First-principles data

Crystal & Symmetry & Case & Method & Remark & Result \\
\hline
zinc-blende InP & F-43m & interstitial Au & HSE06 & - & trap depth E_c − E_t (+/0) 0.00 eV \\
ZrO2 (zirconium(IV) oxide) & #29 & substitutional Si impurity at the Zr site (SiZr) & r²SCAN with HSE06 band edges & further charges may be stable & trap depth E_c − E_t (0/−) 0.71 eV; trap level E_t − E_v (−/2−) 4.93 eV; trap depth E_c − E_t (−/2−) 0.56 eV \\
4H-carborundum & - & Na in an interstitial position (Na_i) & HSE06 & - & trap depth E_c − E_t (+/0) 0.05 eV \\
rutile tin(IV) oxide & #136 & Zn in an interstitial position (Zn_i) & HSE06 & further charges may be stable & trap depth E_c − E_t (2+/+) 0.10 eV; trap depth E_c − E_t (+/0) 0.03 eV \\
anatase titanium(IV) oxide & #141 & K in an interstitial position (K_i) & HSE06 & - & trap depth E_c − E_t (+/0) 0.00 eV \\